Computed values

According to DFT (LDA), Zr2SSe2Te (Cm) (-0.5% uniaxial strain along [010]) has a density of electronic states g(E) within roughly 0.2 eV on either side of the Fermi level of 0.117 states/eV per atom.
According to r2SCAN+D3(BJ), Cu$_2$Sc$_2$STe$_3$ (C2) ((100) biaxial strain, ε = +1.5%) has a strain energy per atom of 3.057 meV/atom and a ⟨σ$_∥$⟩ (tension positive) of 1.403 GPa.
At the r2SCAN+D3(BJ) level, Y$_4$SbP$_2$Se (P2/m) (remark: doubtful: it includes the strain energy of another functional's geometry) shows a formation enthalpy of -1.88 eV per atom.
According to DFT-HSE06, LiCd$_2$AlS$_4$ (I-42m) has an atomic volume of 22.6 Å³/atom.
At the DFT-r2SCAN level, CsLiPdH$_2$ (I4mm) shows a crystal density of 4.165 g/cm³, a ⟨d$_{NN}$⟩ of 2.099 Å, an a-axis length of 3.676 Å, a lattice constant c of 14.65 Å and an average Li-site bond length (10 nearest neighbors) of 2.893 Å.
According to PBEsol+DMFT, YMn2Ga2C (P4/mmm) (-3% uniaxial strain along [100]) has a maximum PM-phase persistent d-shell moment of 1.476 μ_B, an instantaneous d-shell moment (maximum over sites) of 2.383 μ_B and a m*/m$_{band}$ of 2.772.
According to PET-MAD-S 1.6 (machine-learned potential), Al$_3$P$_2$As (I-4m2) has an atomic volume of 21.3 Å³/atom.
At the MACE-MPA-0 (machine-learned potential) level, AlIr$_2$Sn$_2$ (P-3m1) shows a formation enthalpy of -0.40 eV per atom.